- 4H-silicon carbide, scandium dopant on a silicon site, polytype: 4H, site: Si (k), charge: 0, electron spin: 1/2, symmetry: ~Cs: hybrid DFT (HSE06) integrated spin density summed over all C sites 0.88 electrons, integrated spin density summed over all Sc sites 0.10 electrons, integrated spin density summed over all Si sites 0.02 electrons
- cubic Y2O3 (space group Ia-3), Zr on Y's site next to Zr on Y's site, charge -1, spin 1/2, on the Y site with 6 O at a mean 2.28 Å and the Y site with 6 O at a mean 2.28 Å, about C1 symmetry: hybrid DFT (HSE06) integrated spin density summed over all O sites 0.35 electrons, integrated spin density summed over all Y sites 0.19 electrons, integrated spin density summed over all Zr sites 0.46 electrons
- cubic C (carbon) (space group #227), complex formed by substitutional germanium and substitutional oxygen, charge -1, spin 1/2, about C1 symmetry, nucleus: C with 4 C at 1.48 to 1.56 Å, 1.48 Å from the atom with the most spin: r2SCAN on HSE06 geometries N↑ − N↓ in the atom's Voronoi cell -0.002 electrons
- thermal ALD of CoAl on Al/Co-terminated CoAl(110) from Co(iPr-dad)2, then AlH3(N(CH3)3), doses: 10 Pa for 2 s then 100 Pa for 10 s, with 5 s purges, iPr-dad: 1,4-diisopropyl-1,4-diazabutadiene: a mean-field microkinetic model on optB88-vdW//rev-vdW-DF2 (worse than guessing on published processes) (remark: this model missed its lab check; the model has no sink for the precursor's carbon, so any that stays limits growth; the cycles deposit an excess of the co-reactant's metal, off the film's composition, with solid AlN favoured; the co-reactant alone keeps depositing its own metal) net Co loading per cycle at T = 400 °C 0.23 atoms/nm²